* orthorhombic Y2PtGe6 in Cmce, #64: r2SCAN meta-GGA compression modulus 100 GPa
* cubic CaLaAlSiO6 in F-43m, #216: r2SCAN meta-GGA compression modulus 222 GPa
* NaY11C6 in P3m1: r2SCAN meta-GGA compression modulus 52 GPa
* monoclinic Ti21W2O48 in P2/m, #10: r2SCAN+U compression modulus 208 GPa
* NaBa4AgAs2Te2 in Pmmn: r2SCAN+rVV10 compression modulus 37 GPa
* trigonal Al6O in P3m1, #156: r2SCAN+rVV10 compression modulus 107 GPa
* monoclinic Cs2AgVTeS3 in Cc, #9: r2SCAN meta-GGA compression modulus 14 GPa
* cubic Zn4Be3Si3O12 in P-43n, #218: r2SCAN meta-GGA compression modulus 75 GPa
* Ba2Ca3Si2N6 in C2/c: r2SCAN meta-GGA compression modulus 95 GPa
* orthorhombic Al13O9 in Pmc21, #26: r2SCAN+rVV10 compression modulus 74 GPa
* monoclinic In2GaAlAs4 in Pc, #7: r2SCAN meta-GGA compression modulus 65 GPa
* rhombohedral CeIn7(BO3)8 in R-3, #148: r2SCAN meta-GGA compression modulus 164 GPa